## film of hexagonal GaN(10-10) on B6As(01-12)
r²SCAN+rVV10 results
separation work: 3.32 J/m²
minimum distance across the interface d_min: 1.54 Å
interface dipole potential: -0.319 eV

## BaMoO3(110)/ThO2(110) stack
r²SCAN+rVV10 with HSE06 band edges results
remark: this method failed a lab check: a barrier's change between two metals on one substrate
n-type SBH: 2.33 eV
p-type SBH: 3.70 eV

## PdAs2(100)/BaSnO3(110) stack, fit 3
r²SCAN+rVV10 with HSE06 band edges results
remark: this method failed a lab check: a barrier's change between two metals on one substrate
n-type SBH: -0.522 eV
p-type SBH: 3.11 eV

## interface of GaAsSb (Sb fraction 0.375) with AlAs, (001) orientation, at the in-plane lattice constant of In0.375Al0.625As
HSE06 + SOC results
electron barrier from GaAs0.625Sb0.375 into AlAs: 0.140 eV
hole barrier from GaAs0.625Sb0.375 into AlAs: 0.832 eV
calculated bandgap of GaAs0.625Sb0.375: 0.766 eV
calculated bandgap of AlAs: 1.74 eV